Simulation summary

r²SCAN gives neutral S on the Mo site (S(Mo)) (site 2 of 2) in ReMo2TiS8 in Pmm2, orthorhombic (24-site supercell) a DOS within ~0.4 eV of EF of 0.358 states/eV per atom.
HSE06@PBE gives CdCs2S2O6 in R-3m, rhombohedral a theoretical band gap of 4.89 eV.